Simulation summary

Compound; Space group; Theory; Result
Ce3PN5; I4/mcm; r²SCAN; "⟨V_Bader⟩(Ce) 16.6 Å³; ⟨V_Bader⟩(P) 3.6 Å³; ⟨V_Bader⟩(N) 13.4 Å³"
TlSnPS4; Pna21; r2SCAN+rVV10; "⟨V_Bader⟩(Tl) 30.2 Å³; ⟨V_Bader⟩(Sn) 22.5 Å³; ⟨V_Bader⟩(P) 9.7 Å³; ⟨V_Bader⟩(S) 27.5 Å³"
HfPdGe; P21/m; r²SCAN; "⟨V_Bader⟩(Hf) 14.1 Å³; ⟨V_Bader⟩(Pd) 18.2 Å³; ⟨V_Bader⟩(Ge) 18.0 Å³"
mohite (Cu2SnS3); -; r²SCAN; "⟨V_Bader⟩(Cu) 13.9 Å³; ⟨V_Bader⟩(Sn) 19.1 Å³; ⟨V_Bader⟩(S) 24.4 Å³"
CaY2F8; C2/m, monoclinic; r²SCAN; "⟨V_Bader⟩(Ca) 12.4 Å³; ⟨V_Bader⟩(Y) 11.5 Å³; ⟨V_Bader⟩(F) 12.9 Å³"
BaMg2Pt3; P6/mmm; r²SCAN; "⟨V_Bader⟩(Ba) 25.1 Å³; ⟨V_Bader⟩(Mg) 5.8 Å³; ⟨V_Bader⟩(Pt) 28.1 Å³"
Ba11W4O23; P1, triclinic; r²SCAN; "⟨V_Bader⟩(Ba) 24.2 Å³; ⟨V_Bader⟩(W) 9.0 Å³; ⟨V_Bader⟩(O) 15.2 Å³"
Fe4Co3; I4/mmm, tetragonal; r²SCAN; "⟨V_Bader⟩(Fe) 11.1 Å³; ⟨V_Bader⟩(Co) 11.9 Å³"
Hf2ZrPd3; P4/mmm, tetragonal; r²SCAN; "⟨V_Bader⟩(Hf) 13.7 Å³; ⟨V_Bader⟩(Zr) 16.4 Å³; ⟨V_Bader⟩(Pd) 22.3 Å³"
C5H6OS; P212121, orthorhombic; r2SCAN+rVV10; "⟨V_Bader⟩(C) 10.8 Å³; ⟨V_Bader⟩(H) 6.4 Å³; ⟨V_Bader⟩(O) 13.6 Å³; ⟨V_Bader⟩(S) 24.6 Å³"
CsKThF6; P-31c, trigonal; r²SCAN; "⟨V_Bader⟩(Cs) 38.4 Å³; ⟨V_Bader⟩(K) 20.2 Å³; ⟨V_Bader⟩(Th) 18.9 Å³; ⟨V_Bader⟩(F) 19.4 Å³"
EuMoON2; P1, triclinic; r²SCAN; "⟨V_Bader⟩(Eu) 16.1 Å³; ⟨V_Bader⟩(Mo) 9.6 Å³; ⟨V_Bader⟩(O) 11.9 Å³; ⟨V_Bader⟩(N) 12.5 Å³"
Ti2Ni-type Hf2Rh; -; r²SCAN; "⟨V_Bader⟩(Hf) 16.6 Å³; ⟨V_Bader⟩(Rh) 25.0 Å³"
LaPdAl3; Pnma, orthorhombic; r²SCAN; "⟨V_Bader⟩(La) 23.7 Å³; ⟨V_Bader⟩(Pd) 31.9 Å³; ⟨V_Bader⟩(Al) 15.1 Å³"
Li3FeAl2O6; C2/m; r2SCAN+U; "⟨V_Bader⟩(Li) 2.9 Å³; ⟨V_Bader⟩(Fe) 7.2 Å³; ⟨V_Bader⟩(Al) 3.1 Å³; ⟨V_Bader⟩(O) 13.1 Å³"
AgZn8; I4/mmm, tetragonal; r²SCAN; "⟨V_Bader⟩(Ag) 17.8 Å³; ⟨V_Bader⟩(Zn) 14.1 Å³"
DyCrO3; Pnma, orthorhombic; r2SCAN+U; "⟨V_Bader⟩(Dy) 12.8 Å³; ⟨V_Bader⟩(Cr) 7.4 Å³; ⟨V_Bader⟩(O) 11.5 Å³"
YSc2Pt3; P4/mmm; r²SCAN; "⟨V_Bader⟩(Y) 14.5 Å³; ⟨V_Bader⟩(Sc) 10.1 Å³; ⟨V_Bader⟩(Pt) 26.1 Å³"
Y4Ta2Ga3C3; C2/c, monoclinic; r²SCAN; "⟨V_Bader⟩(Y) 15.2 Å³; ⟨V_Bader⟩(Ta) 15.1 Å³; ⟨V_Bader⟩(Ga) 25.7 Å³; ⟨V_Bader⟩(C) 16.1 Å³"
La3Mg2Ga; P-3m1, trigonal; r²SCAN; "⟨V_Bader⟩(La) 29.7 Å³; ⟨V_Bader⟩(Mg) 26.3 Å³; ⟨V_Bader⟩(Ga) 35.7 Å³"
Ta2NbV; P4/mmm; r²SCAN; "⟨V_Bader⟩(Ta) 19.1 Å³; ⟨V_Bader⟩(Nb) 17.1 Å³; ⟨V_Bader⟩(V) 13.2 Å³"
Sc3ZrIn4; Pmma; r²SCAN; "⟨V_Bader⟩(Sc) 13.7 Å³; ⟨V_Bader⟩(Zr) 20.1 Å³; ⟨V_Bader⟩(In) 29.2 Å³"
HfCrB4; Pbam, orthorhombic; r²SCAN; "⟨V_Bader⟩(Hf) 11.4 Å³; ⟨V_Bader⟩(Cr) 8.7 Å³; ⟨V_Bader⟩(B) 8.3 Å³"
CuPd2F6; C2/c; r2SCAN+U+rVV10; "⟨V_Bader⟩(Cu) 9.7 Å³; ⟨V_Bader⟩(Pd) 16.0 Å³; ⟨V_Bader⟩(F) 13.0 Å³"
ZnTa2O6; P42/mnm, tetragonal; r²SCAN; "⟨V_Bader⟩(Zn) 8.8 Å³; ⟨V_Bader⟩(Ta) 8.9 Å³; ⟨V_Bader⟩(O) 12.8 Å³"
MnCoIrSn; F-43m, cubic; r²SCAN; "⟨V_Bader⟩(Mn) 10.6 Å³; ⟨V_Bader⟩(Co) 12.4 Å³; ⟨V_Bader⟩(Ir) 20.5 Å³; ⟨V_Bader⟩(Sn) 15.0 Å³"
Y3GaN2; P63/mmc, hexagonal; r²SCAN; "⟨V_Bader⟩(Y) 14.6 Å³; ⟨V_Bader⟩(Ga) 31.5 Å³; ⟨V_Bader⟩(N) 16.4 Å³"
B2 VRu; -; r²SCAN; "⟨V_Bader⟩(V) 9.3 Å³; ⟨V_Bader⟩(Ru) 17.6 Å³"
MnCoRuAl; F-43m, cubic; r²SCAN; "⟨V_Bader⟩(Mn) 10.3 Å³; ⟨V_Bader⟩(Co) 13.9 Å³; ⟨V_Bader⟩(Ru) 20.6 Å³; ⟨V_Bader⟩(Al) 5.6 Å³"
La4AuTeSe2; P2/m; r2SCAN+rVV10; "⟨V_Bader⟩(La) 23.8 Å³; ⟨V_Bader⟩(Au) 38.0 Å³; ⟨V_Bader⟩(Te) 40.4 Å³; ⟨V_Bader⟩(Se) 33.5 Å³"
Li3B7O12; P-1; r²SCAN; "⟨V_Bader⟩(Li) 3.3 Å³; ⟨V_Bader⟩(B) 1.4 Å³; ⟨V_Bader⟩(O) 15.3 Å³"
TiIrPdZn; I-4m2, tetragonal; r²SCAN; "⟨V_Bader⟩(Ti) 9.0 Å³; ⟨V_Bader⟩(Ir) 20.4 Å³; ⟨V_Bader⟩(Pd) 16.7 Å³; ⟨V_Bader⟩(Zn) 11.2 Å³"